Simulation summary

r2SCAN+U run on Sr2CrReO6 (strontium chromium rhenium oxide) (space group Fm-3m) finished: imaginary part of the interband dielectric function at 3 eV = 5.9, imaginary part of the interband dielectric function at 5 eV = 5.0